First-principles data

Compound & Symmetry & Theory & Atomic volume [Å^3/atom] \\
\hline
Sn$_{3}$Ge$_{3}$Se$_{5}$Te & P4mm & GGA-PBEsol & 25 \\
Sn2Ge2SSe3 & Cmmm & r²SCAN & 24 \\